r2SCAN-D4//ωB97X-D3(BJ) run on gas-phase reaction CH3CH2OH + SiF(OSiH3)3 → HF + Si(OSiH3)3(OCH2CH3), second reactant: a molecular model of a fluoride; surface modeled: silica (remark: not checked against measurements) finished: reaction enthalpy at 298 K = 34.6 kJ/mol
GGA-PBEsol run on Σ = 13 (431) symmetrical tilt boundary about [-111] in b.c.c. molybdenum (remark: the same calculation in r2SCAN missed its lab check) finished: grain boundary energy = 1.898 J/m²
HSE06 run on hexagonal gallium nitride, oxygen interstitial (O_i), net charge -1, electron spin 1/2, roughly Cs local symmetry (remark: this charge is never the stable one) finished: net spin on all the Ga atoms = -0.01 electrons, net spin on all the N atoms = 0.74 electrons, net spin on all the O atoms = 0.27 electrons
HSE06 run on wurtzite aluminum nitride in P6_3mc, No. 186, silicon at the nitrogen position (Si_N), charge +2, spin 3/2, about C3v symmetry, nucleus: Al with 4 N at 1.86 to 2.11 Å, 1 Si at 2.42 Å and 3 Al at 2.61 Å, 2.42 Å from the atom with the most spin (remark: the isotropic part lacks core polarization) finished: isotropic ²⁷Al hyperfine coupling a = -14.9 MHz, axial ²⁷Al hyperfine coupling b (A∥ = a + 2b) = 3.06 MHz
harmonic transition-state theory on optB88-vdW//rev-vdW-DF2 run on *N(CH3)2 → *CH3NCH2 + *H on CoSi2(111) (Si-terminated) (remark: the same calculation in rev-vdW-DF2 missed its lab check on barriers) finished: log10 of the forward rate constant in s⁻¹ (200 °C) = 2.7, log10 of the forward rate constant in s⁻¹ (300 °C) = 4.6, log10 of the forward rate constant in s⁻¹ (400 °C) = 6.0, log10 of the backward rate constant in s⁻¹ (300 °C, per site at unit coverages) = 6.6
optB88-vdW//rev-vdW-DF2 run on the reaction 2 Ni(tmeda)Cl2(g) + SiHCl3(g) + 3 H2(g) → Ni2Si(s) + 2 tmeda(g) + 7 HCl(g), tmeda: tetramethylethylenediamine (remark: this method missed its lab check, putting depositions too far uphill) finished: electronic reaction energy = 2.58 eV, reaction free energy with each gas at 1 bar (200 °C) = -0.09 eV, reaction free energy with each gas at 1 bar (300 °C) = -0.60 eV, reaction free energy with each gas at 1 bar (400 °C) = -1.11 eV
transition-state theory on PBEsol with r2SCAN+rVV10's prefactor run on single N atom adsorbed on Cu(100) (remark: the same calculation in r2SCAN+rVV10 missed its lab check on barriers) finished: rate per path of hopping in the easiest direction (25 °C) = 4.7e-17 s⁻¹, rate per path of hopping in the easiest direction (100 °C) = 3.6e-11 s⁻¹, rate per path of hopping in the easiest direction (250 °C) = 0.00018 s⁻¹, rate per path of hopping in the easiest direction (400 °C) = 0.96 s⁻¹
transition-state theory on CCSD(T)//PBE0-D3(BJ) run on gas-phase reaction ZnH(NH2) → Zn + NH3 (remark: not checked against measurements) finished: log10 of the high-pressure rate constant in s⁻¹ (200 °C) = -15.8, log10 of the high-pressure rate constant in s⁻¹ (300 °C) = -10.7, log10 of the high-pressure rate constant in s⁻¹ (400 °C) = -7.1
r²SCAN run on amorphous Ga2O3 (a-Ga2O3), O atom (bonded to 3 Ga at 1.83 to 1.99 Å) (the higher in coupling of 2 such), pristine, quenched model 4 (remark: such values missed their lab check; a learned potential made the glass) finished: quadrupole coupling C_Q of ¹⁷O = 6.62 MHz, field-gradient asymmetry η = 0.29
rev-vdW-DF2 on r2SCAN+rVV10 geometries run on hydrogenated amorphous silicon carbonitride (SiCN:H) with 39% H (modelled as Si36N22C28H54), reaction Si-H + CH3OH → Si-OCH3 + H2 of one molecule with one Si-H bond, lowest found in a search over such bonds (remark: the same calculation in r2SCAN+rVV10 missed its lab check on reaction energies; the glass is a bond-switching model) finished: reaction energy (from the free gas and the empty glass, with the by-product removed to the gas, negative if favourable) = -1.21 eV
GGA-PBEsol run on cubic tungsten in Im-3m, No. 229, step edge parallel to [001] between (110) terraces, no reconstruction, monolayer-high, from the (750) vicinal surface with 13.4 Å wide terraces (remark: the same calculation in r2SCAN+rVV10 missed its lab check) finished: step formation energy per period = 934 meV, step formation energy per length = 295.9 meV/Å
ωB97M(2)//PBE0-D3(BJ) run on the gas-phase reaction SiH3(dmae) → SiH3 + dmae, dmae: 2-dimethylaminoethoxo (remark: not checked against measurements) finished: bond dissociation enthalpy at 298 K = 466.4 kJ/mol
r²SCAN run on amorphous In-Ga-Zn oxide (In:Ga:Zn = 2:1:2), O atom (bonded to 2 In and 2 Zn; 3.28 Å from the defect) at interstitial H (charge -1; as H on metal; nearest metals Ga at 1.7 Å, In at 1.9 Å, In at 3.0 Å, Ga at 3.0 Å and In at 3.2 Å) (remark: not checked against measurements; a learned potential made the glass; usually not the lowest form at this charge; without the cell's charged background, about 0.2 eV higher per unit of positive charge; with the core hole its sign may differ) finished: initial-state O 1s binding-energy shift (relative to its element's mean in the defect-free film) = 0.45 eV, initial-state O 1s binding-energy shift (relative to the same atom without the defect) = -0.03 eV
r²SCAN run on a-InGaZnO4 cooled at a rate of 3 × 10¹² K/s, O atom (bonded to 1 Ga and 3 Zn; 3.68 Å from the defect) at an O vacancy holding two H (charge 0; as two H on metals; the missing O was bonded to 2 In and 1 Zn; nearest metals In at 2.0 Å, In at 2.1 Å, Zn at 2.2 Å, Ga at 2.9 Å and Zn at 3.3 Å) (remark: such values missed their lab check; a learned potential made the glass; the sign means little, as η is near 1) finished: quadrupole coupling C_Q of ¹⁷O = 3.14 MHz, field-gradient asymmetry η = 0.97
PBEsol on HSE06 geometries run on alpha-quartz silica in P3_221, No. 154, complex formed by arsenic at the silicon position and phosphorus at the silicon position (As_Si–P_Si), charge -1, spin 1/2, about C1 symmetry, nucleus: O with 1 P at 1.45 Å, 2.76 Å from the atom with the most spin (remark: this charge is never the stable one) finished: isotropic ¹⁷O hyperfine coupling a = -52.1 MHz, axial ¹⁷O hyperfine coupling b (A∥ = a + 2b) = -3.16 MHz, quadrupole coupling eQVzz/h of ¹⁷O = -3.92 MHz, net spin on the atom (in its Voronoi cell) = 0.047 electrons
ωB97M-V//r2SCAN+rVV10 run on amorphous HfO2 with 6.7×10¹⁴ OH/cm², H2O adsorbed on a full inhibitor layer of (dimethylamino)trimethylsilane (bound by SiMe3(NMe2) + H* → SiC3H9* + C2H7N; 2.5 per nm²), 1.19 nm² periodic slab model (remark: r2SCAN+rVV10 missed its lab check on layers' densities and losses; one patch of a glass that a learned potential made) finished: molecular adsorption energy (negative if bound) = -1.02 eV
rev-vdW-DF2//r2SCAN+rVV10 run on β-Si3N4(0001) terminated by 6.0 NH2 and 6.0 NH per nm², after substitution of 6.0 NH2 per nm² by Cl, reaction NH2(surface) + HCl(g) → Cl(surface) + NH3(g), in-plane supercell area: 1.50 nm2 (remark: not checked against measurements) finished: mean reaction energy (from zero up to this coverage) = -0.34 eV, mean reaction energy (from 4.0 per nm² up to this coverage) = -0.23 eV
r2SCAN + SOC run on delta-Pd2Al3 (remark: not checked against measurements) finished: squared Drude plasma energy (along a) = 39.1 eV², squared Drude plasma energy (along c) = 24.4 eV²
r2SCAN ΔSCF on r2SCAN+rVV10 geometries run on clean RuAl(110) surface, N atom (in C6H15NSi; bonded to 2 C and Si) of reacted SiH3(NiPr2) (split into C6H15NSi (on Al and Ru) and 2 × H (on Ru)), surface concentration Γ = 1.00 nm⁻² (remark: not checked against measurements; other products may be lower) finished: core-level N 1s binding-energy shift (relative to N bonded to 2 C and Si in gaseous SiH3(NiPr2), after adding the adsorbate-free surface's work function) = -0.65 eV, initial-state part of the N 1s shift (relative to N bonded to 2 C and Si in gaseous SiH3(NiPr2), after adding the adsorbate-free surface's work function) = 1.82 eV, final-state (screening) part of the N 1s shift (relative to N bonded to 2 C and Si in gaseous SiH3(NiPr2), after adding the adsorbate-free surface's work function) = -2.47 eV
r2SCAN-D4//ωB97X-D3(BJ) run on the gas-phase dissociative electron attachment e⁻ + ReOCl2 → ReCl2⁻ + O (remark: not checked against measurements) finished: thermochemical threshold energy at 0 K = 4.84 eV
rev-vdW-DF2 run on F_Si defect 0.5 Å beneath the Si/Ti-terminated (131) surface of C54 TiSi2, indices refer to a cell with a < b < c (remark: metastable, as the impurity lies over 1 eV lower away from the site) finished: height of F above the clean surface's top atoms = -0.40 Å, displacement of F from the lattice site = 0.66 Å, distance from F to the nearest Ti = 2.08 Å, Bader charge of F = -0.79 e, largest displacement of a host atom = 0.35 Å
rev-vdW-DF2 run on CH3NH2 adsorbate on the Si termination of HfSi(210) (axis convention b < c < a) finished: shortest bond from adsorbate N to surface Hf = 2.36 Å, C-H bond length within the adsorbate = 1.10 Å, C-N bond length within the adsorbate = 1.48 Å, longest N-H bond length within the adsorbate = 1.03 Å
r2SCAN + Landauer transport run on P at the Σ11 [1-10] symmetric tilt grain boundary with (113) boundary plane in fcc Ir, Ir-site substitution, solute areal density 1.17 nm⁻² (remark: this method missed its lab check on pure metals' clean boundaries; may not be converged) finished: specific resistance added to the clean boundary's = 0.076 fΩ m², specific resistance = 0.360 fΩ m², mean electron reflection probability = 42.3 %, Landauer conductance per area = 1.175 ×10¹⁵ S/m²
ωB97M-V//ωB97X-D3(BJ) run on gas-phase reaction Hf(CH3)2Cp2 + cyclo[OSiH2OSiH2OSiH2] → Hf(OSiH2OSiH2OSiH2(cyclo[CHCHCHCHCH]))(CH3)2Cp, second reactant: a molecular model of a siloxane ring of three Si; surface modeled: silica (remark: another of the model's groups binds in the highest saddle, which may lie too low) finished: Eckart tunneling factor at the highest transition state (100 °C) = 1, Eckart tunneling factor at the highest transition state (200 °C) = 1, Eckart tunneling factor at the highest transition state (300 °C) = 1, Eckart tunneling factor at the highest transition state (400 °C) = 1